- cubic Ru in No. 225, compressive loading in the [110] direction, uniaxial stress state: r²SCAN (remark: past the first instability in r2SCAN) elastic strain energy per atom under a compressive strain of 16% 850.1 meV per atom